Simulation summary

r²SCAN with HSE06 band edges run on CaCu2O4 (#88), substitutional Gd impurity at the Ca site, in equilibrium with the phases into which the crystal would decompose (remark: further charges may be stable) finished: formation energy with Fermi level in mid gap = -0.74 eV
r²SCAN with HSE06 band edges run on BaSr2O3 (#164), substitutional Cl impurity at the O site, site 1b at 0 0 0.5, in the growth that favours it most (remark: further charges may be stable) finished: formation energy with Fermi level in mid gap = -0.26 eV
r²SCAN with HSE06 band edges run on dolomite (calcium magnesium carbonate), substitutional Li impurity at the Mg site, in the growth that favours it most (remark: further charges may be stable) finished: formation energy with Fermi level in mid gap = -0.58 eV
r²SCAN+rVV10 with HSE06 band edges run on BaSb2F12 (P-1), La on Ba's site, in the growth that favours it most finished: formation energy with Fermi level in mid gap = -0.47 eV
r²SCAN with HSE06 band edges run on Na2LuMoO4(PO4) (#73), substitutional Nb impurity at the Mo site, in the growth that favours it most finished: formation energy with Fermi level in mid gap = 1.24 eV
r²SCAN with HSE06 band edges run on Ba3Ti2O7 (#42), Ti self-interstitial, in the growth that favours it most (remark: further charges may be stable) finished: formation energy with Fermi level in mid gap = -2.56 eV
r²SCAN with HSE06 band edges run on tetragonal lanthanum oxyfluoride (#129), F-on-O antisite defect, in the growth that favours it most (remark: further charges may be stable) finished: formation energy with Fermi level in mid gap = -1.50 eV
r²SCAN with HSE06 band edges run on BaLa2O4 (#62), Ba self-interstitial, in the growth that favours it most finished: formation energy with Fermi level in mid gap = 1.83 eV